First-principles data

GeO4Si [C222_1], nitrogen-on-oxygen substitution (site 1 of 2), 1 in 16 / LDA (remark: doubtful: it includes the strain energy of another functional's geometry) / substitution energy: 5.24 eV
GeSi3 [R3m], gallium-on-germanium substitution (site 2 of 4), 1 in 12 / PET-OMAD-S (machine-learned potential) / substitution energy: 0.30 eV
bcc Fe [Im-3m], substitutional silver, 1 in 32 / MACE-MPA-0 (machine-learned potential) / substitution energy: 1.71 eV
HgMgS2 [R3m], lithium-on-magnesium substitution, 1 in 7 / LDA / substitution energy: 1.56 eV
In2S3 [R-3c], germanium-on-indium substitution, 1 in 12 / PET-OMat-S+D3(BJ) (machine-learned potential) / substitution energy: 1.30 eV
monoclinic O2Zr [P2_1/c], titanium-on-zirconium substitution, 1 in 8 / revTPSS (remark: doubtful: it includes the strain energy of another functional's geometry) / substitution energy: 1.65 eV
GaIn3Se3Te [P3m1], arsenic-on-selenium substitution (site 1 of 3), 1 in 12 / PET-OMat-S+D3(BJ) (machine-learned potential) / substitution energy: 1.01 eV
Ga2In2SSe3 [P3m1], mercury-on-gallium substitution (next to 1 Ga and 3 Se), 1 in 8 / PET-OMat-S+D3(BJ) (machine-learned potential) / substitution energy: 1.19 eV
AlInN2 [I-42d], gallium-on-aluminum substitution, 1 in 10 / MACE-MPA-0+D3(BJ) (machine-learned potential) / substitution energy: 1.88 eV
Br2LuO2Sc [P4mm], selenium-on-bromine substitution (8-fold site), 1 in 8 / PBE (remark: doubtful: it includes the strain energy of another functional's geometry) / substitution energy: 2.46 eV
Pb6SSe3Te2 [P3m1], lithium-on-lead substitution (site 6 of 6), 1 in 18 / r²SCAN+rVV10 / substitution energy: -0.35 eV
ZrCuSiAs [P4/nmm], Ge substituting for As, 1 in 8 / PBEsol / substitution energy: 0.39 eV
Ge4SeSn3Te6 [Cm], gallium-on-germanium substitution (site 1 of 4), 1 in 12 / AM05 (remark: doubtful: it includes the strain energy of another functional's geometry) / substitution energy: -0.02 eV
GaIn2Sb3 [P3m1], tin-on-gallium substitution, 1 in 4 / PET-OMat-S (machine-learned potential) / substitution energy: 0.32 eV
Co2IrNiSi4 [Pm], copper-on-cobalt substitution (site 1 of 2), 1 in 8 / BLYP (remark: doubtful: it includes the strain energy of another functional's geometry) / substitution energy: 1.02 eV
MoNbS4 [Cm], arsenic-on-sulfur substitution (site 1 of 4), 1 in 24 / r²SCAN+D3(BJ) / substitution energy: 2.11 eV